Within r2SCANh, CaZnWO5 [C2/m] is found to have a calculated energy gap of 4.32 eV.

rubidium astatide [Pm-3m] was studied in HSE06, where its calculated energy gap equals 3.38 eV.